Calculated properties

In2 Pb1 Se2 Te2 in I-4m2 by vdW-DF-cx => enthalpy of formation -0.26 eV per atom
As4 Hf1 Pd4 Zr2 in Pm by LDA => enthalpy of formation -0.89 eV per atom
SnTe2 (tin ditelluride) in P6_3mc by r2SCAN+D3(BJ) => enthalpy of formation -0.15 eV per atom
TiSi2O6 in C222 by MACE-MPA-0 (machine-learned potential) => enthalpy of formation -3.03 eV per atom